Q: What does r2SCAN meta-GGA give for a (112)-oriented surface of BaSnAs2 (I4/mcm)?
A: The work function is 3.61 eV.

Q: What does r2SCAN meta-GGA give for a (100)-oriented surface of LiTb4Ni (P4/mcc) (alt. termination)?
A: The work function is 3.01 eV.

Q: What does r2SCAN meta-GGA give for the (310) surface of MgZr4N5 (I4/m)?
A: The work function is 2.06 eV.

Q: What does r2SCAN meta-GGA give for a (20-3)-oriented surface of Mo3Ni20B6 (C2/m) (non-spin-polarized)?
A: The work function is 4.87 eV.

Task: estimate the r2SCAN meta-GGA result for a (11-20)-oriented surface of Y6Pt7Zn (R-3).
Answer: work function 3.51 eV

Q: What does r2SCAN meta-GGA give for a (111)-oriented surface of RaNbO3 (Pm-3m)?
A: The work function is 2.84 eV.

Task: estimate the r2SCAN meta-GGA result for a (001)-oriented surface of BiAlS2 (P2/c).
Answer: work function 4.63 eV

Task: estimate the r2SCAN+rVV10 result for a (0001)-oriented surface of Rb2Cl (P-3m1).
Answer: work function 2.77 eV

Task: estimate the r2SCAN meta-GGA result for the (10-12) surface of Ca6IrCu5As6 (P-62m).
Answer: work function 3.50 eV

Task: estimate the r2SCAN meta-GGA result for a (012)-oriented surface of Ca2PtSi3 (Fmmm).
Answer: work function 3.85 eV

Q: What does r2SCAN meta-GGA give for a (10-3)-oriented surface of Ti9O2N8 (C2/m)?
A: The work function is 2.96 eV.

Task: estimate the DFT (PBEsol) result for a (001)-oriented surface of LiRhAl2 (Cmme).
Answer: work function 2.83 eV

Q: What does r2SCAN+rVV10 give for the (0001) surface of Nb4C3Sb2 (P-3m1)?
A: The work function is 4.49 eV.

Task: estimate the r2SCAN+rVV10 result for the (001) surface of NaPt2Al (P4/mmm).
Answer: work function 1.91 eV

Q: What does DFT (PBEsol) give for the (001) surface of TbMoSi (Pmmn)?
A: The work function is 2.74 eV.

Q: What does r2SCAN meta-GGA give for a (210)-oriented surface of Hf2ZrSi2 (P4/mbm)?
A: The work function is 3.88 eV.

Q: What does r2SCAN meta-GGA give for the (0001) surface of Nb6As7 (P-6m2)?
A: The work function is 5.06 eV.

Task: estimate the r2SCAN meta-GGA result for the (3-1-24) surface of SrLa7Zr6N14 (R-3).
Answer: work function 1.58 eV

Q: What does r2SCAN meta-GGA give for a (110)-oriented surface of Nd2Ni2In (I4_1/amd) (non-spin-polarized)?
A: The work function is 3.39 eV.

Task: estimate the r2SCAN meta-GGA result for the (0001) surface of PrPtSb (P-6m2).
Answer: work function 1.86 eV

Q: What does r2SCAN+rVV10 give for the (210) surface of LiNiSb (F-43m) (no spin)?
A: The work function is 4.06 eV.

Q: What does r2SCAN meta-GGA give for the (110) surface of Ni2CuZn2Ga (P4/mmm) (no spin)?
A: The work function is 4.79 eV.

Task: estimate the r2SCAN+rVV10 result for a (111)-oriented surface of Ba6RuTe2 (Fm-3m).
Answer: work function 2.28 eV

Q: What does r2SCAN meta-GGA give for the (0001) surface of Ir5HgPb2Sn4 (P-3m1) (another cut)?
A: The work function is 3.72 eV.

Task: estimate the r2SCAN meta-GGA result for a (100)-oriented surface of PtCu (Fd-3m).
Answer: work function 5.23 eV

Task: estimate the DFT (PBEsol) result for the (041) surface of ZrIn (Cmcm).
Answer: work function 4.38 eV

Q: What does optB88-vdW give for a (001)-oriented surface of Ta4S (P4/nmm)?
A: The work function is 4.26 eV.

Task: estimate the DFT (PBEsol) result for a (010)-oriented surface of LaCeNiCu2 (Cmcm).
Answer: work function 2.75 eV

Q: What does r2SCAN meta-GGA give for a (310)-oriented surface of ScHf5N3 (C2/m)?
A: The work function is 3.17 eV.

Task: estimate the r2SCAN meta-GGA result for a (010)-oriented surface of Ba3SrGe2 (Pmc2_1).
Answer: work function 1.93 eV

Q: What does r2SCAN meta-GGA give for a (116)-oriented surface of Ta2WRe4Al (I4/mmm)?
A: The work function is 4.51 eV.

Task: estimate the r2SCAN meta-GGA result for a (31-2)-oriented surface of SrSc2Hf2N5 (C2/m).
Answer: work function 1.63 eV